[r2SCAN+rVV10 with HSE06 band edges] hexagonal C(0001)/Sr2Si(001) interface (remark: this method failed a lab check: a barrier's change between two metals on one substrate): E_c − E_F at the interface = 0.645 eV, E_F − E_v at the interface = 0.147 eV